Simulation summary

- Zn₁₁NiHf in P1̄: SG4 electronic density of states near the Fermi level (within about 0.4 eV) 0.321 states/eV per atom
- HfTiTe4 in Imma: HSE06 electronic density of states near the Fermi level (within about 0.4 eV) 0.183 states/eV per atom
- CuNi₃Co₃ in R3m, Fe dopant on a Co site (next to 9 Co and 3 Cu), 16.7% Fe: r2SCAN electronic density of states near the Fermi level (within about 0.4 eV) 0.924 states/eV per atom, near-EF spin polarization -68.82 %, total spin moment per cell 15.3 μ_B, largest local spin magnetic moment μ_spin 2.692 μ_B
- PtMgP in Pmc2₁: HSE06 electronic density of states near the Fermi level (within about 0.4 eV) 0.145 states/eV per atom
- Ti2Cl3I3 in Amm2: rVV10 electronic density of states near the Fermi level (within about 0.4 eV) 0.890 states/eV per atom, near-EF spin polarization 11.29 %, largest local spin magnetic moment μ_spin 0.087 μ_B
- SnNiRhLaSb in Cmme, Bi dopant on a Sb site, 1 in 6: PBEsol electronic density of states near the Fermi level (within about 0.4 eV) 0.583 states/eV per atom
- MoTiCN in P3̄m1, neutral Ti vacancy defect (next to 6 N), 32-atom cell: OFR2 electronic density of states near the Fermi level (within about 0.4 eV) 0.412 states/eV per atom
- Ga₃Al₃Cu₂La₂ in C2: LDA electronic density of states near the Fermi level (within about 0.4 eV) 0.267 states/eV per atom, mixing enthalpy with respect to I4mm LaCuGa₃ and I4mm LaCuAl₃ -34.05 meV per atom
- TiV2NbO8 in Pm, F substituting for O (site 4 of 8), 1 in 16: WC electronic density of states near the Fermi level (within about 0.4 eV) 0.368 states/eV per atom, near-EF spin polarization 56.30 %, total spin moment per cell 6.758 μ_B, largest local spin magnetic moment μ_spin 1.669 μ_B
- HfNbCSn in P3̄m1, neutral Hf vacancy defect, 32-atom cell: AM05 electronic density of states near the Fermi level (within about 0.4 eV) 0.388 states/eV per atom
- ordered Ag₃Ga₀.₅Al₀.₅ in P4/mmm, Cd dopant on an Ag site (next to 8 Ag and 4 Ga), 1 in 24: vdW-DF-cx electronic density of states near the Fermi level (within about 0.4 eV) 0.301 states/eV per atom
- Hf4GaGeB2 in Amm2: PBEsol electronic density of states near the Fermi level (within about 0.4 eV) 0.590 states/eV per atom
- Pt3Ti2NiAl9 in R3: r2SCAN electronic density of states near the Fermi level (within about 0.4 eV) 0.462 states/eV per atom, mixing enthalpy with respect to P3m1 PtNiAl₃ and P3m1 PtTiAl₃ 63.20 meV per atom
- Ta₂LaBa₃O₉ in P3̄m1: r2SCAN-L electronic density of states near the Fermi level (within about 0.4 eV) 0.220 states/eV per atom
- Cu₃AgSr₂P₄ in P4̄m2, neutral Cu-on-P antisite (site 1 of 3), 30-atom cell: PBEsol (remark: doubtful: it relaxed to a cell whose proportions differ from the given one's by over 8%) electronic density of states near the Fermi level (within about 0.4 eV) 0.306 states/eV per atom
- YSc2RhAl3Si2 in Amm2: r2SCAN+D3(BJ)+SOC electronic density of states near the Fermi level (within about 0.4 eV) 0.317 states/eV per atom
- In₄CuPd in I422, neutral Pd vacancy defect, 24-atom cell: r2SCAN (remark: doubtful) electronic density of states near the Fermi level (within about 0.4 eV) 0.371 states/eV per atom
- NiCo₄Fe₅ in P4/m: PBEsol electronic density of states near the Fermi level (within about 0.4 eV) 0.993 states/eV per atom, near-EF spin polarization -68.30 %, largest local spin magnetic moment μ_spin 2.701 μ_B
- Ta2Nb3C4 in C2/m: r2SCAN electronic density of states near the Fermi level (within about 0.4 eV) 0.313 states/eV per atom
- W₂Nb₂S₅Te₃ in P3m1, neutral Te-on-S antisite (site 5 of 5), 36-atom cell: HISS electronic density of states near the Fermi level (within about 0.4 eV) 0.345 states/eV per atom
- δ′-NbN: HSE06 electronic density of states near the Fermi level (within about 0.4 eV) 0.222 states/eV per atom
- Zr6IrTe2 in P31m, neutral Te vacancy, 27-atom cell: PBEsol electronic density of states near the Fermi level (within about 0.4 eV) 0.880 states/eV per atom
- AlNiY₂ in P4/mmm: BEEF-vdW electronic density of states near the Fermi level (within about 0.4 eV) 0.654 states/eV per atom
- La2RhPtP2 in P3m1, neutral La vacancy, 54-atom cell: mBEEF electronic density of states near the Fermi level (within about 0.4 eV) 0.437 states/eV per atom
- Nb₃Te₄ in P6₃/m: HISS electronic density of states near the Fermi level (within about 0.4 eV) 0.224 states/eV per atom
- InZr₄GeN₂ in P6̄m2: vdW-DF-cx electronic density of states near the Fermi level (within about 0.4 eV) 0.450 states/eV per atom
- La₂CaSi₂ in P4/mbm, Ge dopant on a Si site, 1 in 12: SG4 electronic density of states near the Fermi level (within about 0.4 eV) 0.606 states/eV per atom
- TlWOBr₄ in P1̄, P dopant on an O site, 1 in 4: rVV10 electronic density of states near the Fermi level (within about 0.4 eV) 0.500 states/eV per atom
- Ni₂Ge in P6₃/mmc, Bi dopant on a Ge site, 1 in 12: r2SCAN electronic density of states near the Fermi level (within about 0.4 eV) 0.568 states/eV per atom
- NiSrO₃ in Pnma: PBEsol electronic density of states near the Fermi level (within about 0.4 eV) 1.069 states/eV per atom
- Al₂Ni₂RhIrTi₂ in P4̄m2, neutral Al vacancy defect, 32-atom cell: v2-sregTM electronic density of states near the Fermi level (within about 0.4 eV) 0.758 states/eV per atom
- ZrMo2Ga4 in I4/mmm: vdW-DF-cx electronic density of states near the Fermi level (within about 0.4 eV) 0.532 states/eV per atom